First-principles data

KNd2CuS4 [Cmcm], neutral sulfur monovacancy, sulfur chemical potential at its upper limit by r2SCAN -> E_f 3.96 eV
α-PdSn2, (112) facet by r2SCAN -> surface formation energy 0.62 J/m^2
Cs3Pd4Sn2 [Fmmm] by r²SCAN+rVV10 -> E_form -0.28 eV atom⁻¹
beta-silicon carbide by r²SCAN+rVV10 -> E_form -0.32 eV atom⁻¹ [experiment: formation enthalpy = -65.3 kJ/mol (β, cubic, 298 K)]